Computed values

Task: estimate the r2SCAN+rVV10 result for Ba$_9$H$_2$F$_{16}$ (I4/mmm, #139).
Answer: holes' least distance to the next band, among the states near their edge 0.87 eV, hole mass in the lightest direction 3.88 mₑ, distance from the holes' edge to the other spin's 0.00 eV and holes' distance to the next band at their edge 1.26 eV